Computed values

[PBE+rVV10L] B1 lutetium nitride, (001) facet, 9.5 Å thick: CBM depth below vacuum = 3.13 eV
[DFT-PBE] monoclinic yttrium niobate (P2_1, #4), (001) facet, 10.6 Å thick: CBM depth below vacuum = 0.90 eV